Within RPBE, a single adatom of Nb at a step of type A (square microfacet) on Ag(111) (remark: the same calculation in r2SCAN+rVV10 missed its lab check on metal adatoms; the adatom is metastable, as it's lower once it enters or rearranges the surface) is found to have a step-foot adsorption energy, E_ads = E(slab+atom) − E(slab) − E(atom) of -2.976 eV.